{"compound": "Zr-Rh-Sn compound Zr3Rh4Sn2", "space_group": "P-62m, #189", "method": "DFT (r2SCAN)", "volume [Å³ per atom]": 19}
{"compound": "(C2N2SCl2)(Cl2)", "space_group": "P-1", "method": "r2SCAN+D4", "volume [Å³ per atom]": 22}
{"compound": "BrCaCuO2", "space_group": "Cmcm, #63", "method": "r2SCAN+rVV10", "volume [Å³ per atom]": 17}
{"compound": "RbIBr2", "space_group": "Pa-3", "method": "r2SCAN+rVV10", "volume [Å³ per atom]": 38}